First-principles data

r²SCAN predicts that Cs$_2$KScF$_6$ (space group #225) has a conduction-band density-of-states effective mass of 20 mₑ, a N$_C$ (300 K) of 2.2e+21 per cm³, a CB1–CB2 separation of 0.00 eV, a m$_h$* of 15 mₑ, a hole DOS effective mass of 34 mₑ and an effective density of states in the valence band at 300 K of 4.9e+21 per cm³.
r²SCAN+rVV10 predicts that Ba$_2$CuO$_2$I (space group #11) has a conduction-band density-of-states effective mass of 1.8 mₑ, a N$_C$ (300 K) of 6.2e+19 per cm³, a CB1–CB2 separation of 0.00 eV, a m$_h$* of 17 mₑ, a hole DOS effective mass of 15 mₑ and an effective density of states in the valence band at 300 K of 1.4e+21 per cm³.
r²SCAN predicts that PbTbCuSe$_3$ (space group #62) has a conduction-band density-of-states effective mass of 2.6 mₑ, a N$_C$ (300 K) of 1e+20 per cm³, a CB1–CB2 separation of 0.00 eV, a m$_h$* of 1.0 mₑ, a hole DOS effective mass of 1.2 mₑ and an effective density of states in the valence band at 300 K of 3.4e+19 per cm³.
r²SCAN predicts that SmTb(PO$_4$)$_2$ (space group #119) has a conduction-band density-of-states effective mass of 4.2 mₑ, a N$_C$ (300 K) of 2.2e+20 per cm³, a CB1–CB2 separation of 0.11 eV, a m$_h$* of 3.3 mₑ, a hole DOS effective mass of 4.5 mₑ and an effective density of states in the valence band at 300 K of 2.4e+20 per cm³.
r²SCAN+rVV10 gives Tl$_2$SnGeCl$_6$ (space group #8) a conduction-band density-of-states effective mass of 1.3 mₑ, a N$_C$ (300 K) of 3.9e+19 per cm³, a CB1–CB2 separation of 0.32 eV, a m$_h$* of 1.3 mₑ, a hole DOS effective mass of 2.5 mₑ and an effective density of states in the valence band at 300 K of 9.9e+19 per cm³.
r²SCAN+rVV10 predicts that Bi$_4$GeTe$_6$S (space group #164) has a conduction-band density-of-states effective mass of 0.54 mₑ, a N$_C$ (300 K) of 9.9e+18 per cm³, a CB1–CB2 separation of 0.34 eV, a m$_h$* of 0.32 mₑ, a hole DOS effective mass of 0.31 mₑ and an effective density of states in the valence band at 300 K of 4.4e+18 per cm³.
r²SCAN gives K10PbHf3Mo12O48 (space group R-3) a conduction-band density-of-states effective mass of 9.7 mₑ, a N$_C$ (300 K) of 7.6e+20 per cm³, a CB1–CB2 separation of 0.00 eV, a hole DOS effective mass of 14 mₑ, an effective density of states in the valence band at 300 K of 1.3e+21 per cm³ and an energy separation ΔE to the next valence band of 0.88 eV.
r²SCAN predicts that MnTiVSe$_4$ (space group #8) has a conduction-band density-of-states effective mass of 3.7 mₑ, a N$_C$ (300 K) of 1.8e+20 per cm³, a separation between the lowest conduction band and the next one of the same spin of 0.48 eV, a m$_h$* of 2.9 mₑ, a hole DOS effective mass of 4.5 mₑ and an effective density of states in the valence band at 300 K of 2.4e+20 per cm³.
r²SCAN+rVV10 gives RbVCl$_6$ (space group #12) a conduction-band density-of-states effective mass of 3.3 mₑ, a N$_C$ (300 K) of 1.5e+20 per cm³, a CB1–CB2 separation of 0.00 eV, a m$_h$* of 2.1 mₑ, a hole DOS effective mass of 4.2 mₑ and an effective density of states in the valence band at 300 K of 2.1e+20 per cm³.
r²SCAN+rVV10 gives Na$_4$GaBr$_5$ (space group #12) a conduction-band density-of-states effective mass of 2.2 mₑ, a N$_C$ (300 K) of 8.1e+19 per cm³, a CB1–CB2 separation of 0.26 eV, a m$_h$* of 1.9 mₑ, a hole DOS effective mass of 2.8 mₑ and an effective density of states in the valence band at 300 K of 1.2e+20 per cm³.
r²SCAN gives MgCN$_2$ (magnesium carbodiimide) (space group #62) a conduction-band density-of-states effective mass of 3.2 mₑ, a N$_C$ (300 K) of 1.5e+20 per cm³, a CB1–CB2 separation of 0.00 eV, a m$_h$* of 2.3 mₑ, a hole DOS effective mass of 9.1 mₑ and an effective density of states in the valence band at 300 K of 6.9e+20 per cm³.
r²SCAN+rVV10 gives Ac2GeI2 (space group R-3m) a conduction-band density-of-states effective mass of 2.5 mₑ, a N$_C$ (300 K) of 9.7e+19 per cm³, a CB1–CB2 separation of 1.89 eV, a m$_h$* of 0.93 mₑ, a hole DOS effective mass of 4.6 mₑ and an effective density of states in the valence band at 300 K of 2.4e+20 per cm³.
r²SCAN predicts that Sr3CdO4 (space group Cmmm) has a conduction-band density-of-states effective mass of 0.33 mₑ, a N$_C$ (300 K) of 4.8e+18 per cm³, a CB1–CB2 separation of 1.63 eV, a m$_h$* of 1.5 mₑ, a hole DOS effective mass of 5.5 mₑ and an effective density of states in the valence band at 300 K of 3.2e+20 per cm³.
r²SCAN+rVV10 gives PaICl6 (space group P-1) a conduction-band density-of-states effective mass of 11 mₑ, a N$_C$ (300 K) of 8.5e+20 per cm³, a CB1–CB2 separation of 0.07 eV, a m$_h$* of 4.8 mₑ, a hole DOS effective mass of 5.4 mₑ and an effective density of states in the valence band at 300 K of 3.1e+20 per cm³.
r²SCAN+rVV10 predicts that TlPmGeBr6 (space group P312) has a conduction-band density-of-states effective mass of 4.4 mₑ, a N$_C$ (300 K) of 2.3e+20 per cm³, a CB1–CB2 separation of 0.06 eV, a m$_h$* of 1.4 mₑ, a hole DOS effective mass of 1.5 mₑ and an effective density of states in the valence band at 300 K of 4.6e+19 per cm³.
r²SCAN predicts that Rb$_3$MoH$_7$ (space group #42) has a conduction-band density-of-states effective mass of 2.6 mₑ, a N$_C$ (300 K) of 1e+20 per cm³, a separation between the lowest conduction band and the next one of the same spin of 0.25 eV, a m$_h$* of 32 mₑ, a hole DOS effective mass of 22 mₑ and an effective density of states in the valence band at 300 K of 2.7e+21 per cm³.
r²SCAN predicts that LiGa(PO4)F (space group P-1) has a conduction-band density-of-states effective mass of 0.52 mₑ, a N$_C$ (300 K) of 9.5e+18 per cm³, a CB1–CB2 separation of 2.38 eV, a m$_h$* of 4.3 mₑ, a hole DOS effective mass of 6.3 mₑ and an effective density of states in the valence band at 300 K of 3.9e+20 per cm³.
r²SCAN gives CaGdCuSe$_2$S (space group #63) a conduction-band density-of-states effective mass of 0.98 mₑ, a N$_C$ (300 K) of 2.4e+19 per cm³, a separation between the lowest conduction band and the next one of the same spin of 0.45 eV, a m$_h$* of 1.1 mₑ, a hole DOS effective mass of 1.1 mₑ and an effective density of states in the valence band at 300 K of 3e+19 per cm³.
r²SCAN gives LiSr$_3$BiO$_6$ (space group #15) a conduction-band density-of-states effective mass of 0.52 mₑ, a N$_C$ (300 K) of 9.5e+18 per cm³, a CB1–CB2 separation of 0.68 eV, a m$_h$* of 2.8 mₑ, a hole DOS effective mass of 3.2 mₑ and an effective density of states in the valence band at 300 K of 1.4e+20 per cm³.
r²SCAN gives Tl3La(BO3)4 (space group R32) a conduction-band density-of-states effective mass of 0.58 mₑ, a N$_C$ (300 K) of 1.1e+19 per cm³, a CB1–CB2 separation of 1.51 eV, a m$_h$* of 2.9 mₑ, a hole DOS effective mass of 3.3 mₑ and an effective density of states in the valence band at 300 K of 1.5e+20 per cm³.
r²SCAN predicts that NaCa$_3$IrO$_6$ (space group #167) has a conduction-band density-of-states effective mass of 7.2 mₑ, a N$_C$ (300 K) of 4.8e+20 per cm³, a separation between the lowest conduction band and the next one of the same spin of 0.00 eV, a m$_h$* of 4.4 mₑ, a hole DOS effective mass of 10 mₑ and an effective density of states in the valence band at 300 K of 8.1e+20 per cm³.
r²SCAN+U predicts that FeAsO$_2$Cl (space group #11) has a conduction-band density-of-states effective mass of 13 mₑ, a N$_C$ (300 K) of 1.2e+21 per cm³, a separation between the lowest conduction band and the next one of the same spin of 0.00 eV, a m$_h$* of 2.2 mₑ, a hole DOS effective mass of 2.6 mₑ and an effective density of states in the valence band at 300 K of 1.1e+20 per cm³.
r²SCAN+U+rVV10 predicts that Hg$_3$MnS$_2$F$_6$ (space group #164) has a conduction-band density-of-states effective mass of 0.71 mₑ, a N$_C$ (300 K) of 1.5e+19 per cm³, a separation between the lowest conduction band and the next one of the same spin of 0.50 eV, an energy separation to the opposite-spin conduction band minimum of 0.00 eV, a m$_h$* of 3.8 mₑ and a hole DOS effective mass of 4.2 mₑ.
r²SCAN+rVV10 predicts that RbGeAs (space group #160) has a conduction-band density-of-states effective mass of 0.13 mₑ, a N$_C$ (300 K) of 1.2e+18 per cm³, a CB1–CB2 separation of 1.46 eV, a m$_h$* of 0.31 mₑ, a hole DOS effective mass of 1.1 mₑ and an effective density of states in the valence band at 300 K of 2.9e+19 per cm³.